Relaxed structures from a DFT study of the reaction N2H4(g) + C2H5* → N2H3* + C2H6(g) (exchange with a surface group; the molecule's H atom bonds to the surface group's C atom, and the rest of the molecule stays on the surface) at a surface Ga atom on otherwise H-covered GaN(0001)

They can include metastable forms and reference structures, such as a clean host or a free molecule. Learned potentials proposed many of the starting structures, and made any amorphous part.

A slab (B3C2F9Ga48H26N50), relaxed in r2SCAN+rVV10 with the first 45 atoms held:
138
Lattice="11.0051 0 0 -5.5026 9.5307 0 0 0 27.5" pbc="T T F"
F 3.091 1.156 6
F 8.459 2.099 6
F -0.544 3.099 6
F -2.412 4.332 6
F 2.956 5.276 6
F 4.958 6.276 6
F 3.091 7.509 6
F -2.546 8.453 6
F -0.544 9.453 6
B 3.668 0 6.457
B -1.834 3.177 6.457
B 3.668 6.354 6.457
H 9.171 0 6.987
H 0.917 1.588 6.987
H 6.42 1.588 6.987
H 3.668 3.177 6.987
H 0.917 4.765 6.987
H 6.42 4.765 6.987
H -1.834 6.354 6.987
H -4.585 7.942 6.987
H 0.917 7.942 6.987
N 3.668 0 7.997
N 9.171 0 7.997
N 0.917 1.588 7.997
N 6.42 1.588 7.997
N -1.834 3.177 7.997
N 3.668 3.177 7.997
N 0.917 4.765 7.997
N 6.42 4.765 7.997
N -1.834 6.354 7.997
N 3.668 6.354 7.997
N -4.585 7.942 7.997
N 0.917 7.942 7.997
Ga 1.834 0 8.635
Ga 7.337 0 8.635
Ga -0.917 1.588 8.635
Ga 4.586 1.588 8.635
Ga 1.834 3.177 8.635
Ga 7.337 3.177 8.635
Ga -0.917 4.765 8.635
Ga 4.585 4.765 8.635
Ga -3.668 6.354 8.635
Ga 1.834 6.354 8.635
Ga -0.917 7.942 8.635
Ga 4.585 7.942 8.635
N 4.587 1.594 10.58
N 10.089 1.583 10.581
N 1.836 3.178 10.566
N 7.331 3.181 10.581
N -0.914 4.77 10.58
N 4.587 4.761 10.576
N 1.831 6.354 10.578
N 7.335 6.354 10.568
N -0.914 7.939 10.579
N 4.589 7.944 10.577
N -3.674 9.53 10.58
N 1.835 9.529 10.566
Ga 3.668 0 11.22
Ga 0.919 1.591 11.222
Ga 6.421 1.587 11.22
Ga -1.834 3.178 11.218
Ga 3.67 3.181 11.232
Ga 0.921 4.767 11.227
Ga 6.413 4.769 11.231
Ga -1.837 6.355 11.224
Ga 3.67 6.352 11.226
Ga 0.918 7.94 11.228
Ga 6.416 7.942 11.232
Ga 3.67 9.523 11.226
N 3.669 0.001 13.183
N 0.919 1.597 13.159
N 6.428 1.583 13.155
N -1.834 3.179 13.184
N 3.666 3.182 13.169
N 0.926 4.764 13.163
N 6.408 4.777 13.169
N 3.671 6.35 13.177
N -1.841 6.356 13.162
N 0.92 7.944 13.164
N 6.417 7.939 13.17
N 3.667 9.514 13.163
Ga 1.809 0.004 13.798
Ga 4.602 1.611 13.796
Ga 10.096 1.557 13.785
Ga 1.837 3.178 13.848
Ga 7.305 3.185 13.785
Ga -0.898 4.793 13.792
Ga 4.579 4.758 13.849
Ga -3.67 6.356 13.846
Ga 1.832 6.355 13.821
Ga -0.905 7.924 13.804
Ga 4.589 7.936 13.839
Ga 1.838 9.527 13.836
N 4.623 1.599 15.747
N 10.082 1.562 15.745
N 7.315 3.19 15.744
N 1.816 0.023 15.756
N 1.834 3.175 15.765
N 4.58 4.743 15.8
N -0.908 4.788 15.759
N -3.665 6.358 15.762
N 1.817 6.358 15.753
N -0.916 7.927 15.771
N 4.6 7.938 15.785
N 1.841 9.527 15.75
Ga -1.836 3.178 16.017
Ga 3.671 0.014 16.077
Ga 3.659 6.348 16.323
Ga 0.905 1.619 16.492
Ga 6.456 1.573 16.483
Ga 3.658 3.146 16.526
Ga 0.93 4.757 16.474
Ga 6.423 4.787 16.486
Ga -1.86 6.355 16.515
Ga -4.564 7.94 16.485
Ga 0.926 7.956 16.471
Ga 3.653 9.515 16.489
H 0.785 1.61 18.039
H 6.532 1.632 18.032
H 0.927 4.794 18.037
H 0.946 7.945 18.039
H -4.482 8.011 18.039
H 6.44 4.779 18.05
H -1.823 6.352 18.067
H 3.668 9.486 18.052
H 2.813 0.792 18.415
N 3.397 6.31 18.367
C 3.629 2.83 18.495
H 4.6 0.87 18.567
H 3.078 5.379 18.639
H 2.59 6.91 18.566
C 3.656 1.34 18.857
H 2.714 3.27 18.907
H 4.481 3.328 18.969
H 5.247 6.128 19.074
H 4.678 7.637 19.102
N 4.428 6.677 19.331
H 3.559 1.174 19.934

A slab (B3C2F9Ga48H26N50), relaxed in r2SCAN+rVV10 with the first 45 atoms held:
138
Lattice="11.0051 0 0 -5.5026 9.5307 0 0 0 27.5" pbc="T T F"
F 3.091 1.156 6
F 8.459 2.099 6
F -0.544 3.099 6
F -2.412 4.332 6
F 2.956 5.276 6
F 4.958 6.276 6
F 3.091 7.509 6
F -2.546 8.453 6
F -0.544 9.453 6
B 3.668 0 6.457
B -1.834 3.177 6.457
B 3.668 6.354 6.457
H 9.171 0 6.987
H 0.917 1.588 6.987
H 6.42 1.588 6.987
H 3.668 3.177 6.987
H 0.917 4.765 6.987
H 6.42 4.765 6.987
H -1.834 6.354 6.987
H -4.585 7.942 6.987
H 0.917 7.942 6.987
N 3.668 0 7.997
N 9.171 0 7.997
N 0.917 1.588 7.997
N 6.42 1.588 7.997
N -1.834 3.177 7.997
N 3.668 3.177 7.997
N 0.917 4.765 7.997
N 6.42 4.765 7.997
N -1.834 6.354 7.997
N 3.668 6.354 7.997
N -4.585 7.942 7.997
N 0.917 7.942 7.997
Ga 1.834 0 8.635
Ga 7.337 0 8.635
Ga -0.917 1.588 8.635
Ga 4.586 1.588 8.635
Ga 1.834 3.177 8.635
Ga 7.337 3.177 8.635
Ga -0.917 4.765 8.635
Ga 4.585 4.765 8.635
Ga -3.668 6.354 8.635
Ga 1.834 6.354 8.635
Ga -0.917 7.942 8.635
Ga 4.585 7.942 8.635
N 1.828 -0.001 10.579
N -0.914 1.584 10.58
N 4.585 1.594 10.58
N 1.837 3.178 10.568
N 7.331 3.181 10.581
N -0.912 4.771 10.58
N 4.587 4.761 10.576
N 1.831 6.353 10.578
N 7.335 6.354 10.569
N -0.915 7.939 10.579
N 4.589 7.942 10.577
N 1.835 9.528 10.564
Ga 3.667 0 11.221
Ga 0.921 1.591 11.225
Ga 6.42 1.587 11.216
Ga -1.833 3.179 11.216
Ga 3.67 3.182 11.235
Ga 0.922 4.766 11.23
Ga 6.411 4.77 11.233
Ga 3.67 6.35 11.227
Ga -1.836 6.355 11.224
Ga 0.917 7.939 11.227
Ga 6.417 7.942 11.231
Ga 3.669 9.524 11.222
N 6.426 1.582 13.148
N 3.665 0 13.182
N 0.923 1.595 13.163
N -1.832 3.182 13.182
N 3.667 3.184 13.174
N 0.928 4.763 13.167
N 6.405 4.777 13.173
N 3.672 6.346 13.18
N -1.84 6.356 13.163
N 0.918 7.942 13.162
N 6.419 7.939 13.168
N 3.666 9.518 13.156
Ga 1.81 0 13.808
Ga 4.601 1.608 13.795
Ga 10.098 1.559 13.779
Ga 7.306 3.182 13.777
Ga -0.896 4.795 13.795
Ga -3.671 6.356 13.845
Ga 1.832 6.356 13.823
Ga -0.907 7.927 13.805
Ga 4.588 7.939 13.825
Ga 1.835 9.527 13.827
Ga 1.839 3.178 13.856
Ga 4.58 4.757 13.864
N 4.623 1.596 15.736
N 10.086 1.567 15.738
N 7.318 3.183 15.732
N 1.838 9.527 15.741
N 1.811 0.012 15.773
N 1.838 3.175 15.774
N 4.582 4.742 15.829
N -0.903 4.79 15.766
N -3.666 6.358 15.759
N 1.821 6.359 15.756
N -0.917 7.93 15.769
N 4.593 7.945 15.762
Ga -1.835 3.181 16.012
Ga 3.671 0.017 16.099
Ga 3.662 6.354 16.316
Ga 0.904 1.619 16.497
Ga 6.452 1.573 16.474
Ga 0.938 4.759 16.481
Ga 6.44 4.779 16.489
Ga -1.861 6.359 16.513
Ga 6.422 7.928 16.486
Ga 0.923 7.959 16.469
Ga 3.651 9.523 16.462
Ga 3.661 3.134 16.551
H 0.774 1.612 18.044
H 6.53 1.626 18.023
H 6.538 4.746 18.044
H 0.951 4.816 18.047
H 0.927 7.961 18.034
H 3.658 9.5 18.031
H -1.828 6.362 18.066
H 6.398 7.926 18.051
H 2.791 0.679 18.324
N 3.408 6.584 18.359
H 4.588 0.722 18.454
C 3.648 2.702 18.493
H 3.348 7.602 18.48
H 2.48 6.205 18.553
C 3.652 1.197 18.773
H 2.762 3.157 18.944
H 5.26 6.064 18.907
H 4.513 3.166 18.969
N 4.323 5.979 19.293
H 3.57 0.971 19.841
H 4.304 6.525 20.149

A slab (B3C2F9Ga48H26N50), relaxed in r2SCAN+rVV10 with the first 45 atoms held:
138
Lattice="11.0051 0 0 -5.5026 9.5307 0 0 0 27.5" pbc="T T F"
F 3.091 1.156 6
F 8.459 2.099 6
F -0.544 3.099 6
F -2.412 4.332 6
F 2.956 5.276 6
F 4.958 6.276 6
F 3.091 7.509 6
F -2.546 8.453 6
F -0.544 9.453 6
B 3.668 0 6.457
B -1.834 3.177 6.457
B 3.668 6.354 6.457
H 9.171 0 6.987
H 0.917 1.588 6.987
H 6.42 1.588 6.987
H 3.668 3.177 6.987
H 0.917 4.765 6.987
H 6.42 4.765 6.987
H -1.834 6.354 6.987
H -4.585 7.942 6.987
H 0.917 7.942 6.987
N 3.668 0 7.997
N 9.171 0 7.997
N 0.917 1.588 7.997
N 6.42 1.588 7.997
N -1.834 3.177 7.997
N 3.668 3.177 7.997
N 0.917 4.765 7.997
N 6.42 4.765 7.997
N -1.834 6.354 7.997
N 3.668 6.354 7.997
N -4.585 7.942 7.997
N 0.917 7.942 7.997
Ga 1.834 0 8.635
Ga 7.337 0 8.635
Ga -0.917 1.588 8.635
Ga 4.586 1.588 8.635
Ga 1.834 3.177 8.635
Ga 7.337 3.177 8.635
Ga -0.917 4.765 8.635
Ga 4.585 4.765 8.635
Ga -3.668 6.354 8.635
Ga 1.834 6.354 8.635
Ga -0.917 7.942 8.635
Ga 4.585 7.942 8.635
N 4.587 1.594 10.58
N 10.089 1.583 10.581
N 1.836 3.178 10.566
N 7.331 3.181 10.581
N -0.914 4.77 10.581
N 4.587 4.761 10.576
N 1.831 6.354 10.578
N 7.335 6.354 10.569
N -0.914 7.938 10.579
N 4.589 7.944 10.577
N -3.674 9.53 10.58
N 1.835 9.529 10.566
Ga 3.668 0 11.22
Ga 0.919 1.591 11.222
Ga 6.421 1.587 11.219
Ga -1.834 3.178 11.218
Ga 3.669 3.181 11.232
Ga 0.921 4.767 11.227
Ga 6.412 4.769 11.231
Ga -1.837 6.355 11.224
Ga 3.67 6.352 11.226
Ga 0.918 7.94 11.228
Ga 6.416 7.942 11.232
Ga 3.67 9.523 11.226
N 3.669 0.001 13.182
N 0.919 1.597 13.159
N 6.428 1.583 13.155
N -1.834 3.179 13.184
N 3.666 3.182 13.169
N 0.926 4.764 13.163
N 6.408 4.777 13.169
N 3.671 6.35 13.178
N -1.841 6.357 13.163
N 0.92 7.944 13.164
N 6.417 7.939 13.171
N 3.667 9.514 13.163
Ga 1.81 0.004 13.798
Ga 4.602 1.611 13.796
Ga 10.096 1.557 13.785
Ga 1.837 3.178 13.848
Ga 7.305 3.185 13.784
Ga -0.898 4.793 13.792
Ga 4.579 4.758 13.849
Ga -3.67 6.356 13.846
Ga 1.832 6.355 13.822
Ga -0.905 7.924 13.804
Ga 4.589 7.936 13.839
Ga 1.838 9.527 13.836
N 4.623 1.598 15.746
N 10.082 1.562 15.745
N 7.315 3.19 15.744
N 1.816 0.023 15.756
N 1.835 3.175 15.764
N 4.579 4.742 15.8
N -0.908 4.788 15.759
N -3.665 6.358 15.762
N 1.817 6.358 15.753
N -0.916 7.928 15.772
N 4.6 7.938 15.785
N 1.841 9.527 15.751
Ga -1.836 3.178 16.017
Ga 3.671 0.015 16.078
Ga 3.659 6.348 16.323
Ga 0.905 1.619 16.492
Ga 6.456 1.573 16.483
Ga 3.658 3.145 16.525
Ga 0.93 4.757 16.474
Ga 6.423 4.787 16.486
Ga -1.86 6.354 16.516
Ga -4.564 7.939 16.485
Ga 0.926 7.956 16.471
Ga 3.653 9.514 16.49
H 0.785 1.61 18.039
H 6.53 1.633 18.032
H 0.929 4.793 18.037
H 0.946 7.945 18.039
H -4.482 8.011 18.039
H 6.44 4.779 18.051
H -1.823 6.352 18.067
H 3.668 9.486 18.052
H 2.813 0.784 18.402
N 3.397 6.308 18.367
C 3.63 2.822 18.494
H 4.601 0.862 18.558
H 3.082 5.376 18.638
H 2.588 6.905 18.567
C 3.656 1.331 18.849
H 2.715 3.261 18.908
H 4.482 3.317 18.969
H 5.247 6.129 19.076
H 4.676 7.637 19.1
N 4.427 6.677 19.331
H 3.557 1.159 19.925

A slab (B3C2F9Ga48H26N50), relaxed in r2SCAN+rVV10 with the first 45 atoms held:
138
Lattice="11.0051 0 0 -5.5026 9.5307 0 0 0 27.5" pbc="T T F"
F 3.091 1.156 6
F 8.459 2.099 6
F -0.544 3.099 6
F -2.412 4.332 6
F 2.956 5.276 6
F 4.958 6.276 6
F 3.091 7.509 6
F -2.546 8.453 6
F -0.544 9.453 6
B 3.668 0 6.457
B -1.834 3.177 6.457
B 3.668 6.354 6.457
H 9.171 0 6.987
H 0.917 1.588 6.987
H 6.42 1.588 6.987
H 3.668 3.177 6.987
H 0.917 4.765 6.987
H 6.42 4.765 6.987
H -1.834 6.354 6.987
H -4.585 7.942 6.987
H 0.917 7.942 6.987
N 3.668 0 7.997
N 9.171 0 7.997
N 0.917 1.588 7.997
N 6.42 1.588 7.997
N -1.834 3.177 7.997
N 3.668 3.177 7.997
N 0.917 4.765 7.997
N 6.42 4.765 7.997
N -1.834 6.354 7.997
N 3.668 6.354 7.997
N -4.585 7.942 7.997
N 0.917 7.942 7.997
Ga 1.834 0 8.635
Ga 7.337 0 8.635
Ga -0.917 1.588 8.635
Ga 4.586 1.588 8.635
Ga 1.834 3.177 8.635
Ga 7.337 3.177 8.635
Ga -0.917 4.765 8.635
Ga 4.585 4.765 8.635
Ga -3.668 6.354 8.635
Ga 1.834 6.354 8.635
Ga -0.917 7.942 8.635
Ga 4.585 7.942 8.635
N 1.828 -0.001 10.579
N -0.914 1.584 10.58
N 4.585 1.594 10.58
N 1.837 3.178 10.568
N 7.331 3.182 10.581
N -0.912 4.771 10.58
N 4.587 4.761 10.576
N 1.831 6.353 10.578
N 7.335 6.354 10.569
N -0.915 7.939 10.579
N 4.589 7.942 10.577
N 1.835 9.528 10.564
Ga 3.667 0 11.22
Ga 0.921 1.591 11.225
Ga 6.42 1.586 11.216
Ga -1.833 3.179 11.217
Ga 3.67 3.182 11.235
Ga 0.922 4.766 11.23
Ga 6.411 4.77 11.233
Ga 3.67 6.35 11.227
Ga -1.836 6.355 11.224
Ga 0.917 7.939 11.227
Ga 6.417 7.942 11.231
Ga 3.669 9.524 11.222
N 6.426 1.582 13.148
N 3.665 0 13.181
N 0.923 1.595 13.163
N -1.832 3.182 13.182
N 3.667 3.184 13.174
N 0.928 4.763 13.167
N 6.405 4.777 13.174
N 3.671 6.346 13.18
N -1.84 6.356 13.163
N 0.918 7.942 13.163
N 6.419 7.939 13.167
N 3.666 9.518 13.156
Ga 1.81 0 13.808
Ga 4.601 1.608 13.795
Ga 10.099 1.559 13.779
Ga 7.306 3.182 13.777
Ga -0.896 4.795 13.795
Ga -3.67 6.357 13.844
Ga 1.832 6.356 13.824
Ga -0.907 7.927 13.805
Ga 4.588 7.938 13.825
Ga 1.836 9.527 13.827
Ga 1.839 3.178 13.855
Ga 4.579 4.757 13.863
N 4.623 1.595 15.736
N 10.086 1.567 15.739
N 7.318 3.183 15.733
N 1.839 9.526 15.741
N 1.812 0.013 15.772
N 1.838 3.175 15.773
N 4.581 4.741 15.828
N -0.903 4.79 15.765
N -3.666 6.359 15.76
N 1.821 6.359 15.757
N -0.918 7.93 15.769
N 4.593 7.944 15.762
Ga -1.834 3.181 16.012
Ga 3.671 0.017 16.099
Ga 3.662 6.353 16.316
Ga 0.905 1.619 16.497
Ga 6.452 1.572 16.474
Ga 0.938 4.758 16.483
Ga 6.439 4.779 16.483
Ga -1.861 6.359 16.513
Ga 6.422 7.93 16.488
Ga 0.923 7.959 16.47
Ga 3.652 9.522 16.462
Ga 3.66 3.133 16.55
H 0.779 1.616 18.044
H 6.53 1.622 18.023
H 6.529 4.749 18.041
H 0.95 4.814 18.047
H 0.929 7.961 18.034
H 3.662 9.499 18.031
H -1.83 6.359 18.066
H 6.397 7.935 18.051
H 2.793 0.677 18.322
N 3.419 6.587 18.36
H 4.59 0.722 18.455
C 3.647 2.701 18.492
H 3.392 7.607 18.472
H 2.479 6.242 18.564
C 3.653 1.196 18.772
H 2.761 3.156 18.943
H 5.233 5.903 18.871
H 4.511 3.164 18.971
N 4.317 5.97 19.306
H 3.567 0.97 19.84
H 4.41 6.593 20.102

A slab (B3C2F9Ga48H26N50), relaxed in r2SCAN+rVV10 with the first 45 atoms held:
138
Lattice="11.0051 0 0 -5.5026 9.5307 0 0 0 27.5" pbc="T T F"
F 3.091 1.156 6
F 8.459 2.099 6
F -0.544 3.099 6
F -2.412 4.332 6
F 2.956 5.276 6
F 4.958 6.276 6
F 3.091 7.509 6
F -2.546 8.453 6
F -0.544 9.453 6
B 3.668 0 6.457
B -1.834 3.177 6.457
B 3.668 6.354 6.457
H 9.171 0 6.987
H 0.917 1.588 6.987
H 6.42 1.588 6.987
H 3.668 3.177 6.987
H 0.917 4.765 6.987
H 6.42 4.765 6.987
H -1.834 6.354 6.987
H -4.585 7.942 6.987
H 0.917 7.942 6.987
N 3.668 0 7.997
N 9.171 0 7.997
N 0.917 1.588 7.997
N 6.42 1.588 7.997
N -1.834 3.177 7.997
N 3.668 3.177 7.997
N 0.917 4.765 7.997
N 6.42 4.765 7.997
N -1.834 6.354 7.997
N 3.668 6.354 7.997
N -4.585 7.942 7.997
N 0.917 7.942 7.997
Ga 1.834 0 8.635
Ga 7.337 0 8.635
Ga -0.917 1.588 8.635
Ga 4.586 1.588 8.635
Ga 1.834 3.177 8.635
Ga 7.337 3.177 8.635
Ga -0.917 4.765 8.635
Ga 4.585 4.765 8.635
Ga -3.668 6.354 8.635
Ga 1.834 6.354 8.635
Ga -0.917 7.942 8.635
Ga 4.585 7.942 8.635
N -0.915 1.583 10.58
N 4.586 1.594 10.58
N 1.836 3.178 10.568
N 7.331 3.181 10.581
N -0.913 4.771 10.58
N 4.587 4.761 10.577
N 1.832 6.353 10.578
N 7.335 6.354 10.568
N -0.915 7.939 10.579
N 4.589 7.943 10.577
N -3.674 9.53 10.579
N 1.835 9.528 10.565
Ga 3.667 0 11.22
Ga 0.92 1.59 11.223
Ga 6.42 1.586 11.217
Ga -1.833 3.178 11.216
Ga 3.67 3.182 11.233
Ga 0.922 4.767 11.229
Ga 6.412 4.77 11.232
Ga -1.837 6.355 11.223
Ga 3.67 6.351 11.228
Ga 0.918 7.939 11.227
Ga 6.417 7.942 11.232
Ga 3.67 9.523 11.224
N 6.426 1.582 13.15
N 3.667 0 13.183
N 0.921 1.595 13.16
N -1.832 3.18 13.181
N 3.667 3.183 13.172
N 0.928 4.764 13.167
N 6.406 4.778 13.172
N 3.671 6.349 13.18
N -1.842 6.356 13.162
N 0.919 7.942 13.163
N 6.418 7.939 13.169
N 3.666 9.516 13.158
Ga 1.808 0.001 13.805
Ga 4.602 1.609 13.794
Ga 10.097 1.556 13.782
Ga 1.839 3.176 13.849
Ga 7.306 3.182 13.777
Ga -0.898 4.793 13.791
Ga -3.671 6.357 13.847
Ga 1.833 6.356 13.825
Ga -0.906 7.924 13.802
Ga 4.589 7.939 13.835
Ga 1.837 9.527 13.831
Ga 4.58 4.759 13.856
N 4.621 1.598 15.742
N 10.084 1.563 15.74
N 7.318 3.183 15.733
N 1.838 9.527 15.743
N 1.812 0.017 15.767
N 1.837 3.173 15.767
N 4.582 4.745 15.817
N -0.907 4.787 15.76
N -3.666 6.358 15.762
N 1.822 6.359 15.76
N -0.917 7.927 15.767
N 4.597 7.945 15.775
Ga -1.834 3.176 16.012
Ga 3.669 0.014 16.08
Ga 3.667 6.359 16.319
Ga 0.903 1.617 16.495
Ga 6.454 1.57 16.477
Ga 3.659 3.141 16.533
Ga 0.931 4.755 16.466
Ga 6.437 4.78 16.476
Ga -1.861 6.357 16.515
Ga -4.575 7.934 16.507
Ga 0.923 7.961 16.47
Ga 3.65 9.519 16.488
H 0.776 1.626 18.041
H 6.521 1.633 18.026
H 6.498 4.73 18.039
H 0.939 4.789 18.036
H 0.928 7.962 18.036
H 3.642 9.505 18.046
H -1.815 6.35 18.066
H -4.544 7.963 18.058
H 2.765 0.78 18.425
N 3.35 6.395 18.366
H 4.561 0.794 18.495
C 3.657 2.788 18.496
H 2.592 5.715 18.498
H 2.934 7.31 18.551
C 3.645 1.292 18.833
H 4.543 3.245 18.945
H 2.777 3.262 18.941
H 5.141 5.648 18.878
N 4.42 6.218 19.317
H 3.599 1.109 19.911
H 4.057 5.69 20.104

A slab (B3F9Ga48H20N50), relaxed in r2SCAN+rVV10 with the first 45 atoms held:
130
Lattice="11.0051 0 0 -5.5026 9.5307 0 0 0 27.5" pbc="T T F"
F 3.091 1.156 6
F 8.459 2.099 6
F -0.544 3.099 6
F -2.412 4.332 6
F 2.956 5.276 6
F 4.958 6.276 6
F 3.091 7.509 6
F -2.546 8.453 6
F -0.544 9.453 6
B 3.668 0 6.457
B -1.834 3.177 6.457
B 3.668 6.354 6.457
H 9.171 0 6.987
H 0.917 1.588 6.987
H 6.42 1.588 6.987
H 3.668 3.177 6.987
H 0.917 4.765 6.987
H 6.42 4.765 6.987
H -1.834 6.354 6.987
H -4.585 7.942 6.987
H 0.917 7.942 6.987
N 3.668 0 7.997
N 9.171 0 7.997
N 0.917 1.588 7.997
N 6.42 1.588 7.997
N -1.834 3.177 7.997
N 3.668 3.177 7.997
N 0.917 4.765 7.997
N 6.42 4.765 7.997
N -1.834 6.354 7.997
N 3.668 6.354 7.997
N -4.585 7.942 7.997
N 0.917 7.942 7.997
Ga 1.834 0 8.635
Ga 7.337 0 8.635
Ga -0.917 1.588 8.635
Ga 4.586 1.588 8.635
Ga 1.834 3.177 8.635
Ga 7.337 3.177 8.635
Ga -0.917 4.765 8.635
Ga 4.585 4.765 8.635
Ga -3.668 6.354 8.635
Ga 1.834 6.354 8.635
Ga -0.917 7.942 8.635
Ga 4.585 7.942 8.635
N -0.916 1.585 10.58
N 4.588 1.593 10.576
N 1.831 3.177 10.565
N 7.334 3.187 10.576
N -0.914 4.778 10.583
N 4.587 4.764 10.58
N -3.666 6.355 10.573
N 1.831 6.356 10.587
N -0.915 7.934 10.573
N 4.591 7.938 10.583
N -3.678 9.528 10.573
N 1.835 9.52 10.561
Ga 0.92 1.585 11.226
Ga 6.431 1.586 11.201
Ga -1.831 3.184 11.217
Ga 3.665 3.18 11.219
Ga 0.918 4.766 11.228
Ga 6.415 4.772 11.232
Ga -1.834 6.363 11.247
Ga 3.668 6.351 11.237
Ga -4.582 7.942 11.238
Ga 0.906 7.94 11.238
Ga -1.839 9.522 11.209
Ga 3.669 9.523 11.217
N 6.453 1.579 13.122
N -1.843 9.523 13.147
N 3.668 9.515 13.149
N 0.922 1.587 13.162
N -1.828 3.192 13.18
N 3.657 3.174 13.155
N 0.922 4.761 13.168
N 6.407 4.776 13.178
N 3.668 6.343 13.215
N -1.838 6.375 13.191
N -4.575 7.941 13.176
N 0.894 7.946 13.179
Ga 4.613 1.576 13.725
Ga 1.837 0.002 13.838
Ga 10.093 1.562 13.772
Ga 1.827 3.171 13.837
Ga 7.313 3.179 13.779
Ga 4.587 4.721 13.833
Ga -0.901 4.806 13.81
Ga 1.797 6.361 13.816
Ga 4.609 7.96 13.814
Ga 1.839 9.52 13.827
Ga -3.67 6.357 13.871
Ga -0.934 7.968 13.883
N 4.684 1.592 15.605
N 10.064 1.564 15.718
N 7.332 3.199 15.736
N 1.853 9.51 15.737
N 1.817 0.018 15.776
N 1.821 3.16 15.771
N -0.892 4.806 15.779
N 7.326 6.347 15.787
N 1.798 6.359 15.777
N 4.603 7.942 15.777
N -0.951 8.002 15.844
N 4.559 4.693 15.858
Ga -1.822 3.194 16.018
Ga 3.654 6.343 16.066
Ga 3.654 0.141 16.378
Ga 6.469 1.569 16.402
Ga 3.642 3.011 16.381
Ga 0.871 1.585 16.468
Ga 0.936 4.75 16.528
Ga 6.441 4.773 16.539
Ga -1.858 6.388 16.541
Ga -4.559 7.939 16.522
Ga 0.904 7.982 16.526
Ga 3.643 9.521 16.503
N 3.637 1.616 17.935
H 0.66 1.617 18.007
H 6.426 1.603 17.967
H 9.179 0.019 18.051
H 0.976 4.738 18.079
H 6.432 4.7 18.088
H -1.84 6.329 18.092
H -4.568 7.971 18.076
H 0.956 7.972 18.078
H 4.636 1.644 18.157
H 2.003 1.706 19.065
N 3.005 1.766 19.221
H 3.259 0.962 19.79

A slab (B3F9Ga48H20N50), relaxed in r2SCAN+rVV10 with the first 45 atoms held:
130
Lattice="11.0051 0 0 -5.5026 9.5307 0 0 0 27.5" pbc="T T F"
F 3.091 1.156 6
F 8.459 2.099 6
F -0.544 3.099 6
F -2.412 4.332 6
F 2.956 5.276 6
F 4.958 6.276 6
F 3.091 7.509 6
F -2.546 8.453 6
F -0.544 9.453 6
B 3.668 0 6.457
B -1.834 3.177 6.457
B 3.668 6.354 6.457
H 9.171 0 6.987
H 0.917 1.588 6.987
H 6.42 1.588 6.987
H 3.668 3.177 6.987
H 0.917 4.765 6.987
H 6.42 4.765 6.987
H -1.834 6.354 6.987
H -4.585 7.942 6.987
H 0.917 7.942 6.987
N 3.668 0 7.997
N 9.171 0 7.997
N 0.917 1.588 7.997
N 6.42 1.588 7.997
N -1.834 3.177 7.997
N 3.668 3.177 7.997
N 0.917 4.765 7.997
N 6.42 4.765 7.997
N -1.834 6.354 7.997
N 3.668 6.354 7.997
N -4.585 7.942 7.997
N 0.917 7.942 7.997
Ga 1.834 0 8.635
Ga 7.337 0 8.635
Ga -0.917 1.588 8.635
Ga 4.586 1.588 8.635
Ga 1.834 3.177 8.635
Ga 7.337 3.177 8.635
Ga -0.917 4.765 8.635
Ga 4.585 4.765 8.635
Ga -3.668 6.354 8.635
Ga 1.834 6.354 8.635
Ga -0.917 7.942 8.635
Ga 4.585 7.942 8.635
N 4.586 1.59 10.58
N 10.091 1.575 10.584
N 1.831 3.177 10.566
N 7.334 3.166 10.576
N -0.917 4.769 10.58
N 4.588 4.761 10.576
N -3.668 6.365 10.561
N 1.825 6.356 10.573
N -0.911 7.947 10.583
N 4.586 7.95 10.573
N -3.671 9.529 10.588
N 1.837 9.529 10.574
Ga 3.668 0.004 11.237
Ga 0.918 1.588 11.229
Ga 6.415 1.58 11.232
Ga 3.666 3.174 11.218
Ga 9.174 3.169 11.215
Ga 0.92 4.769 11.226
Ga 6.432 4.767 11.199
Ga -1.834 6.362 11.215
Ga 3.663 6.363 11.21
Ga 0.921 7.942 11.238
Ga 6.407 7.944 11.239
Ga 3.669 9.521 11.248
N 6.455 4.774 13.118
N -1.836 6.371 13.148
N 3.659 6.362 13.149
N 3.668 0.012 13.217
N 0.923 1.594 13.169
N 6.406 1.576 13.177
N 3.658 3.181 13.154
N 9.177 3.161 13.178
N 0.921 4.767 13.162
N 0.929 7.943 13.176
N 6.394 7.939 13.18
N 3.665 9.509 13.195
Ga 4.616 4.778 13.722
Ga 10.106 1.548 13.811
Ga 4.586 1.635 13.835
Ga 1.83 3.186 13.84
Ga 7.312 3.173 13.774
Ga -0.915 4.792 13.767
Ga -3.664 6.364 13.826
Ga 1.837 6.351 13.84
Ga -0.894 7.925 13.813
Ga -3.706 9.523 13.815
Ga 4.568 7.915 13.889
Ga 1.833 9.527 13.872
N 4.687 4.765 15.603
N 7.327 3.151 15.728
N -0.956 4.79 15.714
N -3.655 6.375 15.734
N 7.327 0.006 15.788
N -0.889 1.55 15.781
N 1.826 3.202 15.773
N 1.817 6.331 15.777
N -0.901 7.943 15.774
N -3.705 9.526 15.777
N 4.558 1.664 15.862
N 4.549 7.88 15.854
Ga 9.176 3.157 16.015
Ga 3.655 0.012 16.063
Ga 3.655 3.356 16.402
Ga 6.465 4.782 16.402
Ga 3.66 6.209 16.384
Ga 0.943 1.61 16.524
Ga 6.441 1.579 16.535
Ga 0.845 4.768 16.456
Ga -1.868 6.368 16.502
Ga 0.943 7.943 16.524
Ga 6.408 7.903 16.529
Ga 3.644 9.498 16.548
H 0.687 4.728 18.01
H 6.505 4.727 17.957
N 3.453 4.81 17.952
H -1.827 6.338 18.049
H 9.164 0.042 18.096
H 0.991 1.618 18.077
H 6.427 1.661 18.086
H -4.536 7.91 18.08
H 0.924 7.918 18.075
H 2.471 4.836 18.231
H 5.144 5 18.998
N 4.149 4.992 19.209
H 3.988 4.163 19.775
